First-principles data

Formula & Theory & Remark & n-SBH [eV] & p-SBH [eV] \\
\hline
Pm-3m HoRh(110) on Cmcm InVO4(001) & r2SCAN+rVV10 with HSE06 band edges & this method failed a lab check: a barrier's change between two metals on one substrate; 4f levels left out & 0.47 & 4.18 \\
TaPd2 contact to c-BN(110) & r2SCAN with HSE06 band edges & this method failed its lab check & 2.99 & 2.79 \\
film of Th(100) on Ca3VN3(100) & r2SCAN+rVV10 with HSE06 band edges & this method failed a lab check: a barrier's change between two metals on one substrate & 0.72 & 1.18 \\
film of Pt2Ge3(001) on ZrSe2(0001) & r2SCAN+rVV10 with HSE06 band edges & this method failed a lab check: a barrier's change between two metals on one substrate & 0.16 & 0.69 \\